First-principles data

* HfTiPTe2, isolated sheet: rev-vdW-DF2 workfunction 4.5 eV
* SnSi9 (space group I-4m2, no. 119): HSE calculated energy band gap 0.8 eV
* GaCu2ScO4 (space group P312, no. 149): GGA-PBEsol CBM effective mass 0.60 mₑ
* Ge2Au2Te5 (space group P-3m1, no. 164): LDA (remark: doubtful) density of states within about 0.2 eV of the Fermi energy 0.438 states/eV per atom
* α-caesium lead triiodide: PET-OMat-S (machine-learned potential) (remark: without LO-TO splitting) ω_max(Γ) 61 cm⁻¹
* RuHfBa2O6 (space group P4/mmm, no. 123), biaxial ε∥ = +1.6%, (001) plane: GGA-PBEsol (remark: not the ground state) calculated energy band gap 0.0 eV
* Cd5Se2Te3 (space group Cm, no. 8): MACE-MPA-0+D3(BJ) (machine-learned potential) cell volume per atom 32 Å^3/atom
* WNbS3Se (space group P3m1, no. 156), biaxial ε∥ = +2%, (0001) plane: LDA (VWN) density of states within about 0.2 eV of the Fermi energy 0.468 states/eV per atom
* Sn2Cu3Ag3 (space group Pmm2, no. 25): LDA (VWN) density of states within about 0.2 eV of the Fermi energy 0.285 states/eV per atom
* GaInN2 (space group P3m1, no. 156), uniaxial [1-100] strain of -1.5%: GGA-PBEsol (remark: doubtful: the gap is so narrow that the bands may be inverted) CBM effective mass 0.05 mₑ
* AlBNSb (space group P3m1, no. 156): LDA (remark: doubtful) density of states within about 0.2 eV of the Fermi energy 0.210 states/eV per atom
* Eu2STe (space group P4/mmm, no. 123), uniaxial [001] strain of -1%: GGA-PBEsol magnetic moment 3.5 μ_B/atom
* wurtzite zinc monosulfide (space group P63mc, no. 186), wurtzite input cell: PET-OMat-S (machine-learned potential) ΔE (vs. P63mc phase) 1.40 meV/atom
* GeSi5N8 (space group Pm), +1.5% uniaxial strain along [010]: GGA-PBE CBM effective mass 0.47 mₑ
* BiSb3Se3Te3, isolated sheet, in-plane uniaxial ε = +3%, ⊥ shortest lattice translation: PBE+D3(BJ) (remark: doubtful) VBM depth below vacuum 5.6 eV
* Li2BaSe2 (space group I4/mmm, no. 139): GGA-PBEsol directionally averaged hole effective mass (harmonic mean) 0.557 mₑ